Computed values

According to r²SCAN, Ga2SbP (#122) has a r2SCAN phonon thermal conductivity in the a direction at 300 K from Boltzmann transport theory of 28.51 W m⁻¹ K⁻¹, a r2SCAN lattice thermal conductivity κL in the b direction at 300 K from the phonon Boltzmann equation of 28.51 W m⁻¹ K⁻¹, a lattice thermal conductivity κL in the c direction at 300 K from the phonon BTE with the r2SCAN functional of 25.44 W m⁻¹ K⁻¹, a cutoff MFP giving half of the total lattice thermal conductivity at 300 K by the BTE with the r2SCAN meta-GGA of 293.0 nm, a directionally averaged lattice thermal conductivity κl at 300 K for a monoisotopic composition (Peierls–Boltzmann equation, r2SCAN) of 28.59 W m⁻¹ K⁻¹ and a r2SCAN BTE 4ph share of heat-carrying phonon scattering at T = 300 K of 13.5 %.
At the r2SCAN+rVV10 level, MgAl2Te4 (#121) shows a r2SCAN phonon thermal conductivity in the a direction at 300 K from Boltzmann transport theory of 9.48 W m⁻¹ K⁻¹, a r2SCAN lattice thermal conductivity κL in the b direction at 300 K from the phonon Boltzmann equation of 9.48 W m⁻¹ K⁻¹, a lattice thermal conductivity κL in the c direction at 300 K from the phonon BTE with the r2SCAN functional of 4.03 W m⁻¹ K⁻¹, a cutoff MFP giving half of the total lattice thermal conductivity at 300 K by the BTE with the r2SCAN meta-GGA of 50.9 nm, a directionally averaged lattice thermal conductivity κl at 300 K for a monoisotopic composition (Peierls–Boltzmann equation, r2SCAN) of 8.01 W m⁻¹ K⁻¹ and a r2SCAN BTE 4ph share of heat-carrying phonon scattering at T = 300 K of 10.0 %.
According to r²SCAN, KAuO2 (#64) has a r2SCAN phonon thermal conductivity in the a direction at 300 K from Boltzmann transport theory of 3.99 W m⁻¹ K⁻¹, a r2SCAN lattice thermal conductivity κL in the b direction at 300 K from the phonon Boltzmann equation of 1.64 W m⁻¹ K⁻¹, a lattice thermal conductivity κL in the c direction at 300 K from the phonon BTE with the r2SCAN functional of 2.25 W m⁻¹ K⁻¹, a cutoff MFP giving half of the total lattice thermal conductivity at 300 K by the BTE with the r2SCAN meta-GGA of 22.6 nm, a directionally averaged lattice thermal conductivity κl at 300 K for a monoisotopic composition (Peierls–Boltzmann equation, r2SCAN) of 2.63 W m⁻¹ K⁻¹ and a r2SCAN BTE 4ph share of heat-carrying phonon scattering at T = 300 K of 13.7 %.
According to r2SCAN+rVV10, Cs5SnAs2P (#62) has a r2SCAN phonon thermal conductivity in the a direction at 300 K from Boltzmann transport theory of 0.28 W m⁻¹ K⁻¹, a r2SCAN lattice thermal conductivity κL in the b direction at 300 K from the phonon Boltzmann equation of 0.31 W m⁻¹ K⁻¹, a lattice thermal conductivity κL in the c direction at 300 K from the phonon BTE with the r2SCAN functional of 0.24 W m⁻¹ K⁻¹, a cutoff MFP giving half of the total lattice thermal conductivity at 300 K by the BTE with the r2SCAN meta-GGA of 7.2 nm, a directionally averaged lattice thermal conductivity κl at 300 K for a monoisotopic composition (Peierls–Boltzmann equation, r2SCAN) of 0.28 W m⁻¹ K⁻¹ and a r2SCAN BTE 4ph share of heat-carrying phonon scattering at T = 300 K of 18.6 %.